Calculated properties

At the DFT-r2SCAN level, Cr migration by the interstitial mechanism in CoSi2 (space group Fm-3m) shows a net Bader charge of the Cr atom in the transition state of 0.47 e, a magnetic moment of Cr at the transition state of 2.27 μ_B, a V<sub>rel</sub> (saddle point) of 12.8 Å³, a d<sub>min</sub>(Cr-Si) at the TS of 2.27 Å and a d<sub>min</sub>(Cr-Co) at the TS of 2.84 Å.